Relaxed structures from a DFT study of the gas-phase silylation RuF5 + SiH2Cl2 → Ru(SiHCl2)F4 + HF

They can include metastable forms and fragments. Learned potentials proposed many of the starting structures.

A free molecule (2 Cl, 4 F, 1 H, 1 Ru and 1 Si atoms, quartet), relaxed in ωB97X-D3(BJ):
9
pbc="F F F"
Ru 0.97 -0.117 -0.768
Cl -1.789 -1.639 0.856
Si -0.865 0.135 0.812
H -0.21 0.488 2.071
Cl -2.022 1.59 0.07
F 0.264 0.825 -2.179
F 1.494 1.471 0.036
F 0.462 -1.697 -1.556
F 1.696 -1.056 0.657

The reactants' complex (2 Cl, 5 F, 2 H, 1 Ru and 1 Si atoms, quartet), relaxed in ωB97X-D3(BJ):
11
pbc="F F F"
Ru -0.467 1.259 0.674
F -0.507 2.86 -0.204
F -0.774 1.975 2.294
F 1.358 1.382 0.847
F -0.368 -0.485 1.322
F -2.249 1.01 0.329
Cl -0.028 0.208 -1.525
Si 0.608 -1.716 -0.855
H -0.587 -2.433 -0.405
H 1.709 -1.495 0.084
Cl 1.306 -2.565 -2.561
